Within PBEsol, Ag2InGaO4 in P-6m2 is found to have an elastic tensor component C33 of 376.8 GPa, an elastic tensor component C44 of 12.94 GPa and a Poisson's ratio (Voigt–Reuss–Hill average) of 0.377.
HfTiCSb in P-6m2 was studied in PBEsol, where its elastic tensor component C33 equals 253.8 GPa, its elastic tensor component C44 equals 111.4 GPa, its Poisson's ratio (Voigt–Reuss–Hill average) equals 0.316, its speed of sound (longitudinal, polycrystalline) equals 4.971 km/s, its transverse sound velocity v_t of the polycrystalline aggregate equals 2.578 km/s and its Θ_D (elastic) equals 342.7 K.
NbIr4 in I4/m was studied in HSE06, where its elastic tensor component C33 equals 537.7 GPa, its elastic tensor component C44 equals 250.9 GPa, its Poisson's ratio (Voigt–Reuss–Hill average) equals 0.260, its speed of sound (longitudinal, polycrystalline) equals 5.596 km/s, its transverse sound velocity v_t of the polycrystalline aggregate equals 3.189 km/s and its Θ_D (elastic) equals 431.7 K.
Within HSE06, Pd3Se2 in R32 is found to have an elastic tensor component C33 of 152.4 GPa, an elastic tensor component C44 of 39.70 GPa, a Poisson's ratio (Voigt–Reuss–Hill average) of 0.337, a speed of sound (longitudinal, polycrystalline) of 4.079 km/s, a transverse sound velocity v_t of the polycrystalline aggregate of 2.022 km/s and a Θ_D (elastic) of 254.1 K.
Within PBEsol, CsCdTlCl6 in P312 is found to have an elastic tensor component C33 of 15.80 GPa, an elastic tensor component C44 of 5.89 GPa, a Poisson's ratio (Voigt–Reuss–Hill average) of 0.342, a speed of sound (longitudinal, polycrystalline) of 2.500 km/s, a transverse sound velocity v_t of the polycrystalline aggregate of 1.224 km/s and a Θ_D (elastic) of 126.5 K.
Within rVV10, Zr2SSeTe2 in P3m1 is found to have an elastic tensor component C33 of 39.96 GPa, an elastic tensor component C44 of 2.98 GPa and a Poisson's ratio (Voigt–Reuss–Hill average) of 0.405.
Cu2GeCl6 in R-3 was studied in LDA, where its elastic tensor component C33 equals 39.29 GPa, its elastic tensor component C44 equals 9.65 GPa and its Poisson's ratio (Voigt–Reuss–Hill average) equals 0.297.
Within PBEsol, TiNbRuAl5 in P4/mmm is found to have an elastic tensor component C33 of 213.4 GPa, an elastic tensor component C44 of 88.33 GPa, a Poisson's ratio (Voigt–Reuss–Hill average) of 0.290, a speed of sound (longitudinal, polycrystalline) of 6.732 km/s, a transverse sound velocity v_t of the polycrystalline aggregate of 3.662 km/s and a Θ_D (elastic) of 491.4 K.
Cs2SrMgBi2 in P-4m2 was studied in HSE06, where its elastic tensor component C33 equals 22.87 GPa, its elastic tensor component C44 equals 5.84 GPa, its Poisson's ratio (Voigt–Reuss–Hill average) equals 0.270, its speed of sound (longitudinal, polycrystalline) equals 2.352 km/s, its transverse sound velocity v_t of the polycrystalline aggregate equals 1.321 km/s and its Θ_D (elastic) equals 123.6 K.
Within PBEsol, CsKAsF6 in P3m1 is found to have an elastic tensor component C33 of 8.95 GPa, an elastic tensor component C44 of 7.02 GPa, a Poisson's ratio (Voigt–Reuss–Hill average) of 0.253, a speed of sound (longitudinal, polycrystalline) of 2.429 km/s, a transverse sound velocity v_t of the polycrystalline aggregate of 1.396 km/s and a Θ_D (elastic) of 175.4 K.
Rb3AuC4N4 in R3c was studied in HSE06 (remark: doubtful: the cell isn't fully relaxed), where its elastic tensor component C33 equals 25.78 GPa, its elastic tensor component C44 equals 4.47 GPa, its Poisson's ratio (Voigt–Reuss–Hill average) equals 0.351, its speed of sound (longitudinal, polycrystalline) equals 2.459 km/s, its transverse sound velocity v_t of the polycrystalline aggregate equals 1.180 km/s and its Θ_D (elastic) equals 138.1 K.
BaLaCu2Sb2 in P-3m1 was studied in PBEsol, where its elastic tensor component C33 equals 84.54 GPa, its elastic tensor component C44 equals 37.29 GPa, its direction-averaged Drude plasma frequency equals 2.230 eV, its ω_p (basal plane) equals 2.677 eV, its product of resistivity and electron mean free path, averaged over directions equals 30.23 10⁻¹⁶ Ω m² and its ρ_0λ within the basal plane equals 21.07 10⁻¹⁶ Ω m².
Within PBEsol, Hf3NbAl2 in P-3m1 is found to have an elastic tensor component C33 of 216.7 GPa, an elastic tensor component C44 of 55.80 GPa, a direction-averaged Drude plasma frequency of 3.179 eV, an ω_p (basal plane) of 2.918 eV, a ħω_p,c of 3.643 eV and a product of resistivity and electron mean free path, averaged over directions of 14.33 10⁻¹⁶ Ω m².
Ti3FeAl4 in P4/mmm was studied in r2SCAN, where its elastic tensor component C33 equals 168.7 GPa, its elastic tensor component C44 equals 125.4 GPa, its Poisson's ratio (Voigt–Reuss–Hill average) equals 0.240, its speed of sound (longitudinal, polycrystalline) equals 7.532 km/s, its transverse sound velocity v_t of the polycrystalline aggregate equals 4.407 km/s and its Θ_D (elastic) equals 591.2 K.
Within r²SCAN+rVV10, Sn3S2SeTe3 in R3 is found to have an elastic tensor component C33 of 26.69 GPa, an elastic tensor component C44 of 7.80 GPa and a Poisson's ratio (Voigt–Reuss–Hill average) of 0.302.
TaMoRu4Pt2 in I4/mmm was studied in optPBE-vdW, where its elastic tensor component C33 equals 418.2 GPa, its elastic tensor component C44 equals 215.4 GPa, its Poisson's ratio (Voigt–Reuss–Hill average) equals 0.249, its speed of sound (longitudinal, polycrystalline) equals 5.831 km/s, its transverse sound velocity v_t of the polycrystalline aggregate equals 3.370 km/s and its Θ_D (elastic) equals 452.1 K.
Within WC, TaW2N3 in P4/mmm is found to have an elastic tensor component C33 of 776.0 GPa, an elastic tensor component C44 of 170.0 GPa, a Poisson's ratio (Voigt–Reuss–Hill average) of 0.248, a speed of sound (longitudinal, polycrystalline) of 6.765 km/s, a transverse sound velocity v_t of the polycrystalline aggregate of 3.917 km/s and a Θ_D (elastic) of 568.6 K.
Within PBEsol, AgCuAl2Te4 in I-42m is found to have an elastic tensor component C33 of 71.72 GPa, an elastic tensor component C44 of 27.38 GPa, a Poisson's ratio (Voigt–Reuss–Hill average) of 0.332, a speed of sound (longitudinal, polycrystalline) of 3.889 km/s, a transverse sound velocity v_t of the polycrystalline aggregate of 1.949 km/s and a Θ_D (elastic) of 213.6 K.
RhCu4 in I4/m was studied in HSE06, where its elastic tensor component C33 equals 189.0 GPa, its elastic tensor component C44 equals 73.62 GPa, its Poisson's ratio (Voigt–Reuss–Hill average) equals 0.354, its speed of sound (longitudinal, polycrystalline) equals 4.767 km/s, its transverse sound velocity v_t of the polycrystalline aggregate equals 2.267 km/s and its Θ_D (elastic) equals 328.5 K.
Ta8Pd in I4/mmm was studied in PBEsol, where its elastic tensor component C33 equals 290.5 GPa, its elastic tensor component C44 equals 83.48 GPa, its Poisson's ratio (Voigt–Reuss–Hill average) equals 0.339, its speed of sound (longitudinal, polycrystalline) equals 4.352 km/s, its transverse sound velocity v_t of the polycrystalline aggregate equals 2.149 km/s and its Θ_D (elastic) equals 277.7 K.
Within PBEsol, BaCaAuGa in R3m is found to have an elastic tensor component C33 of 15.99 GPa, an elastic tensor component C44 of 7.56 GPa, a direction-averaged Drude plasma frequency of 3.050 eV, an ω_p (basal plane) of 3.243 eV, a ħω_p,c of 2.623 eV and a product of resistivity and electron mean free path, averaged over directions of 25.20 10⁻¹⁶ Ω m².
ScGa4N5 in I4/m was studied in PBEsol, where its elastic tensor component C33 equals 310.6 GPa, its elastic tensor component C44 equals 176.9 GPa, its Poisson's ratio (Voigt–Reuss–Hill average) equals 0.243, its speed of sound (longitudinal, polycrystalline) equals 7.770 km/s, its transverse sound velocity v_t of the polycrystalline aggregate equals 4.528 km/s and its Θ_D (elastic) equals 698.5 K.
Within PBEsol, BaAuZn2Sn in I4mm is found to have an elastic tensor component C33 of 89.40 GPa, an elastic tensor component C44 of 26.12 GPa, a direction-averaged Drude plasma frequency of 4.916 eV, an ω_p (basal plane) of 4.842 eV, a ħω_p,c of 5.060 eV and a product of resistivity and electron mean free path, averaged over directions of 15.72 10⁻¹⁶ Ω m².
WC-type tantalum arsenide was studied in PBEsol, where its elastic tensor component C33 equals 379.5 GPa, its elastic tensor component C44 equals 195.9 GPa, its Poisson's ratio (Voigt–Reuss–Hill average) equals 0.248, its speed of sound (longitudinal, polycrystalline) equals 5.238 km/s, its transverse sound velocity v_t of the polycrystalline aggregate equals 3.033 km/s and its Θ_D (elastic) equals 389.3 K.